amorphous SiO2 with 4.1 OH per nm², reaction O-H* + Ru(tmm)(CO)3 → O-Ru(CO)3(tmm·H)* (Ru(tmm)(CO)3 = tricarbonyl(trimethylenemethane)ruthenium) at a full inhibitor layer of trimethoxy(phenyl)silane (bound by SiPh(OMe)3 + H* → SiC8H11O2* + CH4O; 2.1 per nm²), 1.45 nm² cell, gas at 10 Pa by transition-state theory on HSE06-D3(BJ)//r2SCAN+rVV10 (remark: not checked against measurements; one patch of a glass that a learned potential made; the product can fall back, so it assumes a further step that takes 1 s; the slab has a lower form; with estimated vibrations) -> log10 of the net turnover frequency in s⁻¹ at 150 °C, neglecting competing reactions -18.0, log10 of the net turnover frequency in s⁻¹ at 250 °C, neglecting competing reactions -17.3, log10 of the net turnover frequency in s⁻¹ at 350 °C, neglecting competing reactions -16.8
bare (110) face of tungsten, reaction Ta(NtBu)(NMe2)3 → Ta(NMe2)3* + NtBu* (Ta(NtBu)(NMe2)3 = (tert-butylimido)tris(dimethylamido)tantalum), surface cell area 1.13 nm², p = 10 Pa by transition-state theory on rev-vdW-DF2//r2SCAN+rVV10 (remark: this method missed its lab check on sticking probabilities; crowded by its periodic images; with estimated vibrations) -> log10 of the net turnover frequency in s⁻¹ at 150 °C, neglecting competing reactions 3.8, log10 of the net turnover frequency in s⁻¹ at 250 °C, neglecting competing reactions 4.1, log10 of the net turnover frequency in s⁻¹ at 350 °C, neglecting competing reactions 4.0, log10 of the net turnover frequency in s⁻¹ at 450 °C, neglecting competing reactions 4.0
bare (0001) face of ruthenium, reaction AlMe2(OiPr) → AlMe(OiPr)* + Me* (AlMe2(OiPr) = isopropoxodimethylaluminium) at a full inhibitor layer of acetic acid (bound by AcOH → C2H3O2* + ½ H2; 7.6 per nm²), surface cell area 1.57 nm², p = 10 Pa by transition-state theory on optB88-vdW//r2SCAN+rVV10 (remark: not checked against measurements; from a constrained structure, not a true saddle; the final products' energy is unknown; with estimated vibrations) -> log10 of the net turnover frequency in s⁻¹ at 150 °C, neglecting competing reactions -44.5, log10 of the net turnover frequency in s⁻¹ at 250 °C, neglecting competing reactions -36.5, log10 of the net turnover frequency in s⁻¹ at 350 °C, neglecting competing reactions -31.0
amorphous HfO2 with 6.7 OH per nm², reaction [CHO2]* + HfCp(NMe2)3 → NMe2* + [CHO2]Hf(C5H5)(NMe2)2* (HfCp(NMe2)3 = (cyclopentadienyl)tris(dimethylamido)hafnium) at a full inhibitor layer of HCOOH (bound by HCOOH + OH* → CHO2* + H2O; 6.7 per nm²), less one molecule per cell,, 1.19 nm² cell, gas at 10 Pa by transition-state theory on r2SCAN+rVV10 (remark: not checked against measurements; from a constrained structure, not a true saddle; one patch of a glass that a learned potential made; the product can fall back, so it assumes a further step that takes 1 s; the top may be a constrained point on the way into the layer; with estimated vibrations) -> log10 of the net turnover frequency in s⁻¹ at 150 °C, neglecting competing reactions -5.6, log10 of the net turnover frequency in s⁻¹ at 250 °C, neglecting competing reactions -8.4, log10 of the net turnover frequency in s⁻¹ at 350 °C, neglecting competing reactions -10.3